First-principles data

With transition-state theory on rev-vdW-DF2//r2SCAN+rVV10, we obtain for the reaction Si3H8 → SiH(SiH3)2* + H* (with one of the surface's OH pulled off it and onto the Si in the product's settled form, so that the unit has no bond to the surface) on amorphous Al$_{2}$O$_{3}$ film surface with an areal OH density of 7.2/nm² (10 Pa gas pressure, 1.11 nm² cell) (remark: this method missed its lab check on sticking probabilities; a higher saddle may lie on the way; includes a surface proton's move; one patch of a glass that a learned potential made; the slab has a lower form; with estimated vibrations) a log10 of the first-order rate constant for reaction of the adsorbed species, in s⁻¹, at 250 °C of -2.3.
Calculations on the reaction Ru(tmm)(CO)3 → Ru(tmm)(CO)2* + CO* (Ru(tmm)(CO)3 = tricarbonyl(trimethylenemethane)ruthenium) at a full inhibitor layer of methanethiol (bound by MeSH → CH3S* + ½ H2; 6.1 per nm²), less one molecule per cell, on bare (111) face of copper (10 Pa gas pressure, 1.48 nm² cell) with transition-state theory on rev-vdW-DF2//r2SCAN+rVV10 (remark: not checked against measurements; a spectator ligand has slipped on or left its metal; an unconfirmed saddle; the inhibitors move aside, over an unknown barrier; the top may be a constrained point on the way into the layer; with estimated vibrations) yield a log10 of the first-order rate constant for reaction of the adsorbed species, in s⁻¹, at 250 °C of -6.0.
Calculations on the reaction [C6H6N]* + LaCp3 → C5H5* + [C6H6N]La(C5H5)2 (LaCp3 = tris(cyclopentadienyl)lanthanum) at a full inhibitor layer of aniline (bound by aniline → C6H6N* + ½ H2; 4.5 per nm²) on pristine (100) surface of TiN (10 Pa gas pressure, 1.78 nm² cell) with transition-state theory on rev-vdW-DF2//r2SCAN+rVV10 (remark: not checked against measurements; an inhibitor lifts off the surface, over an unknown barrier; from a constrained structure, not a true saddle; its electronic state is in doubt; with estimated vibrations) yield a log10 of the first-order rate constant for reaction of the adsorbed species, in s⁻¹, at 250 °C of -16.4.
Calculations on the reaction Hf(OiPr)4 → Hf(OiPr)3* + OiPr* (Hf(OiPr)4 = tetraisopropoxohafnium) at a full inhibitor layer of butanethiol (bound by BuSH → C4H9S* + ½ H2; 6.1 per nm²) on bare W(110) (1.48 nm² cell, gas at 10 Pa) with transition-state theory on optB88-vdW//r2SCAN+rVV10 (remark: not checked against measurements; a structure isn't fully relaxed; from a constrained structure, not a true saddle; with estimated vibrations) yield a log10 of the first-order rate constant for reaction of the adsorbed species, in s⁻¹, at 250 °C of -77.3.
Calculations on the reaction Mo(PhEt)2 → Mo(PhEt)* + PhEt* (Mo(PhEt)2 = bis(ethylbenzene)molybdenum) at a full inhibitor layer of butylphosphonic acid (bound by BuPO3H2 → PC4H10O3* + ½ H2; 5.9 per nm²), less one molecule per cell, on bare (110) face of molybdenum (10 Pa gas pressure, 1.54 nm² cell) with transition-state theory on rev-vdW-DF2//r2SCAN+rVV10 (remark: not checked against measurements; a structure isn't fully relaxed; a surface atom is drawn up, over an unknown barrier; from a constrained structure, not a true saddle; its electronic state is in doubt; the inhibitors move aside, over an unknown barrier; the reference layer relaxed to a lower form; with estimated vibrations) yield a log10 of the first-order rate constant for reaction of the adsorbed species, in s⁻¹, at 250 °C of -71.9.
With transition-state theory on HSE06-D3(BJ)//r2SCAN+rVV10, we obtain for the reaction Mo(cht)(CO)2* + H2 → Mo(cht)(CO)(H2)* + CO on β-Si3N4(0001) with 6.0 OH and 6.0 NH per nm², carrying the product of Mo(cht)(CO)3 → Mo(cht)(CO)2* + CO (10 Pa gas pressure, 1.50 nm² cell) (remark: not checked against measurements; a lower path may exist; the precursor's own reaction is doubtful; the slab has a lower form) a log10 of the first-order rate constant for reaction of the adsorbed species, in s⁻¹, at 250 °C of -4.7.
Calculations on the reaction O-[C5H10F3Si]* + MoO2Cl2 → O-MoOCl2(O[C5H10F3Si])* at a full inhibitor layer of (dimethylamino)dimethyl(3,3,3-trifluoropropyl)silane (bound by SiMe2(C2H4CF3)(NMe2) + H* → SiC5H10F3* + C2H7N; 2.1 per nm²) on amorphous SiO2 with 4.1 OH per nm² (1.45 nm² cell, gas at 10 Pa) with transition-state theory on rev-vdW-DF2//r2SCAN+rVV10 (remark: not checked against measurements; an unconfirmed saddle; one patch of a glass that a learned potential made; the slab has a lower form; with estimated vibrations) yield a log10 of the first-order rate constant for reaction of the adsorbed species, in s⁻¹, at 400 °C of -2.8.
Calculations on the reaction Ru(tmm)(CO)3 → C7H5O3Ru* + H* (by C-H scission, and then H2O leaves to the gas; Ru(tmm)(CO)3 = tricarbonyl(trimethylenemethane)ruthenium) at a full inhibitor layer of butylphosphonic acid (bound by BuPO3H2 → PC4H10O3* + H*; 2.8 per nm²) on wurtzite CoO(0001) with 5.7 bridging OH per nm² (a model of native cobalt oxide) (10 Pa gas pressure, 1.40 nm² cell) with transition-state theory on optB88-vdW//r2SCAN+rVV10 (remark: not checked against measurements; from a constrained structure, not a true saddle; the highest top is that of the by-product's leaving; this method nearly closes the oxide's gap; with estimated vibrations) yield a log10 of the first-order rate constant for reaction of the adsorbed species, in s⁻¹, at 250 °C of -14.9.
With transition-state theory on rev-vdW-DF2//r2SCAN+rVV10, we obtain for the reaction [C2H5S]* + Hf(NMe2)4 → NMe2* + [C2H5S]Hf(NMe2)3 (Hf(NMe2)4 = tetrakis(dimethylamido)hafnium) at a full inhibitor layer of diethyl disulfide (bound by Et2S2 → 2 C2H5S*; 2.5 per nm²), less one molecule per cell, on bare (0001) face of ruthenium (10 Pa gas pressure, 1.57 nm² cell) (remark: not checked against measurements; an unconfirmed saddle; with estimated vibrations) a log10 of the first-order rate constant for reaction of the adsorbed species, in s⁻¹, at 250 °C of 4.1.
With transition-state theory on optB88-vdW//r2SCAN+rVV10, we obtain for the reaction MoCl5 → MoCl4* + Cl* at a full inhibitor layer of ethanol (bound by EtOH → C2H5O* + ½ H2; 5.4 per nm²) on bare (0001) face of cobalt (10 Pa gas pressure, 1.47 nm² cell) (remark: not checked against measurements; from a constrained structure, not a true saddle; the adsorbed precursor is ionized, so this holds only at about one per cell; the top may be a constrained point on the way into the layer; with estimated vibrations) a log10 of the first-order rate constant for reaction of the adsorbed species, in s⁻¹, at 400 °C of 8.1.
With transition-state theory on HSE06-D3(BJ)//r2SCAN+rVV10, we obtain for the reaction Ru(PhEt)(Et-chd·H)* + H2 → RuH(PhEt)(Et-chd·H)* + H* (with that H on an atom that held the fragment) on OH-terminated amorphous HfO$_{2}$ (6.7 groups/nm²) bearing O-Ru(PhEt)(Et-chd·H)* formed from Ru(PhEt)(Et-chd) and O-H* (10 Pa gas pressure, 1.19 nm² cell) (remark: not checked against measurements; a lower path may exist; one patch of a glass that a learned potential made; the precursor's own reaction is doubtful; with estimated vibrations) a log10 of the first-order rate constant for reaction of the adsorbed species, in s⁻¹, at 250 °C of 1.9.
With transition-state theory on rev-vdW-DF2//r2SCAN+rVV10, we obtain for the reaction Hf(MeCp)2Me(OMe) → Hf(MeCp)2(OMe)* + Me* (opening one of the surface's Si-Si bonds; Hf(MeCp)2Me(OMe) = methoxo(methyl)bis(methylcyclopentadienyl)hafnium) on Si(100)-(2×1) with two H per dimer, one on each dimer atom (10 Pa gas pressure, 1.18 nm² cell) (remark: this method missed its lab check on sticking probabilities; from a constrained structure, not a true saddle; with estimated vibrations) a log10 of the first-order rate constant for reaction of the adsorbed species, in s⁻¹, at 250 °C of -1.6.
With transition-state theory on rev-vdW-DF2//r2SCAN+rVV10, we obtain for the reaction Mo(cht)(CO)3 → Mo(cht)(CO)2* + CO* (Mo(cht)(CO)3 = tricarbonyl(cycloheptatriene)molybdenum) on bare c-TaN(100) (distorted) (10 Pa gas pressure, 1.54 nm² cell) (remark: this method missed its lab check on sticking probabilities; a structure isn't fully relaxed; its electronic state is in doubt; the adsorbed molecule has a nearly broken bond; the ideal slab's distortion is peculiar to this cell; with estimated vibrations) a log10 of the first-order rate constant for reaction of the adsorbed species, in s⁻¹, at 250 °C of -3.0.
With transition-state theory on optB88-vdW//r2SCAN+rVV10, we obtain for the reaction MoOCl3* + H2 → MoHCl3(OH)* on amorphous Ta2O5 with 4.7 OH per nm², carrying the product of O-H* + MoOCl4 → O-MoOCl3* + HCl (1.27 nm² cell, gas at 10 Pa) (remark: not checked against measurements; one patch of a glass that a learned potential made; the precursor's own reaction is doubtful; the slab has a lower form; with estimated vibrations) a log10 of the first-order rate constant for reaction of the adsorbed species, in s⁻¹, at 250 °C of -8.6.
With transition-state theory on HSE06-D3(BJ)//r2SCAN+rVV10, we obtain for the reaction GeCl4 → GeCl3* + Cl* on H-terminated Si$_{0.5}$Ge$_{0.5}$(100)-(2×1) (one H per dimer atom) (10 Pa gas pressure, 1.22 nm² cell) (remark: r2SCAN+rVV10 missed its lab check on sticking probabilities; one random arrangement of the alloy; other bonds change too; with estimated vibrations) a log10 of the first-order rate constant for reaction of the adsorbed species, in s⁻¹, at 250 °C of -3.0.
Calculations on the reaction HfCl4 → HfCl3* + Cl* at a full inhibitor layer of butanethiol (bound by BuSH → C4H9S* + ½ H2; 6.5 per nm²) on pristine (110) surface of NiAl (10 Pa gas pressure, 0.92 nm² cell) with transition-state theory on optB88-vdW//r2SCAN+rVV10 (remark: not checked against measurements; an inhibitor lifts off the surface, over an unknown barrier; from a constrained structure, not a true saddle; includes a rearrangement of the surface; its electronic state is in doubt; the inhibitors move aside, over an unknown barrier; with estimated vibrations) yield a log10 of the first-order rate constant for reaction of the adsorbed species, in s⁻¹, at 250 °C of -16.1.